Computed values

[HSE] HfO2 (#29), Al substituting for Hf complexed with Mg substituting for Hf (AlHf–MgHf): Eb for Al_Hf^{-1} + Mg_Hf^{-2} ⇌ (Al_Hf–Mg_Hf)^{-3} (energy cost of separating the pair) = -0.11 eV